Calculated properties

Calculations on the first intermediate in the aqueous cleavage of the Hf-O bond of Hf(OH)F2-OHf(OH)3 (a cluster model of HfO2) by H3PO4 (3 further explicit waters, etchant at 1 mol/L, a path on which the metal first binds the new group; at this point: with the bond whole and a new group other than water on the metal) with B3LYP-D4/C-PCM yield a d(Hf–O) for the bond to the leaving group of 2.162 Å.
With B3LYP-D4/C-PCM, we obtain for the third transition state (TS3) on the pathway in which HF₂⁻ attacks Hf(OH)₃-OHf(OH)₃ (a cluster representing HfO₂) in water and cleaves its Hf–O bond (6 further explicit waters, etchant at 1 mol/L, a path on which the metal first binds the new group; at this point: Hf-O breaks) a d(Hf–O) for the bond to the leaving group of 3.029 Å and a modulus of the imaginary frequency ωi of 99 1/cm.